Computed values

Formula	Space group	Case	Functional	Remark	Result
CSi3	P3m1	under an applied pressure of 3 GPa	Tersoff (force field)	-	volume 14.2 Å³/atom
C3Ta3VW2	P3m1	-	PET-OMat-S (machine-learned potential)	-	volume 13.0 Å³/atom
δ-tungsten mononitride	P-6m2	+2.25% [0001]/[1-100] shear strain	PET-OMat-S (machine-learned potential)	-	energy relative to the unstrained cell 1.073 meV/atom; shear stress 1.729 GPa
ordered Sr0.8Ca0.2Te	I4/mmm	-	DFT-PBEsol	-	elastic constant C13 10.97 GPa; elastic constant C33 87.87 GPa; elastic constant C44 15.33 GPa; Poisson's ratio (Hill average) 0.245; longitudinal speed of sound in a polycrystal 3.694 km/s; transverse speed of sound in a polycrystal 2.145 km/s
Al3BiInP3	P3m1	under an applied pressure of 1.5 GPa	r2SCAN+D3(BJ)	-	volume 23.6 Å³/atom
HfS3SeTa	P3m1	-	rVV10	-	volume 22.0 Å³/atom
NaRbAu2	P4/mmm	-	DFT-HSE06	-	density of states within about 0.2 eV of the Fermi level 0.110 states/eV per atom
tin carbide (SnC)	P42/mnm	-	rev-vdW-DF2	-	computed smallest direct gap 0.859 eV
tetracobalt nitride (Co4N)	Pm-3m	(111)-plane biaxial strain: -1.5%	AM05	-	computed band gap 0.00 eV
C3Ti4V2	P31m	-	SevenNet-l3i5 (machine-learned potential)	-	lowest optical phonon at the zone centre (negative if imaginary) 202.7 cm⁻¹
PdTi3	Pm-3n	-	r2SCAN+SOC	-	energy of formation -0.35 eV/atom
dihafnium sulfide (Hf2S)	P63/mmc	+2.4% biaxial strain in (10-10), no Poisson relaxation	DFT-PBEsol	doubtful	density of states within about 0.2 eV of the Fermi level 0.515 states/eV per atom
SrAlSnH	P3m1	-	DFT-PBEsol	-	bulk modulus 44 GPa
C4HfSiZr2	P3m1	(11-20)-plane biaxial strain: -1.5%	DFT (LDA)	-	energy relative to the unstrained cell 5.187 meV/atom; mean in-plane stress, positive in tension -3.727 GPa
Cs2KRbCa4Sb4	I4mm	-	DFT-PBEsol	-	volume 40.5 Å³/atom
Ca2O8SeW	I-4	-	DFT-PBEsol	-	bulk modulus 86 GPa